PBE gives the (0 1 0) facet of ordered Hf0.5Zr0.5O2 in No. 7 (thickness t = 5.2 Å) (remark: doubtful: the cells may differ in a second way, such as a distortion that only some of them made, so their differences needn't come from the stated change) an electron affinity (EA) of 3.5 eV.